Simulation summary

Compound & Symmetry & Functional & Result \\
\hline
SrCu2Al2 & P4/nmm, #129 & r2SCAN & principal EFG component Vzz at the Sr site 0.98 ×10²¹ V/m²; EFG asymmetry parameter η at the Sr site 0.00; Sr quadrupolar coupling magnitude 7.20 MHz; position of the highest-frequency peak in the strontium NQR spectrum 1.20 MHz \\
NbMnPd6 & P4/mmm, #123 & r2SCAN & principal EFG component Vzz at the Nb site -0.80 ×10²¹ V/m²; EFG asymmetry parameter η at the Nb site 0.00; Nb quadrupolar coupling magnitude 6.22 MHz; position of the highest-frequency peak in the niobium NQR spectrum 1.04 MHz; principal EFG component Vzz at the Mn site 0.79 ×10²¹ V/m²; EFG asymmetry parameter η at the Mn site 0.00 \\